Simulation summary

Formula & Symmetry & Method & Calculated electronic band gap [eV] \\
\hline
rhombohedral intermetallic K4BeBi2 & R-3m & DD-RSH-CAM with spin-orbit coupling & 1.1 \\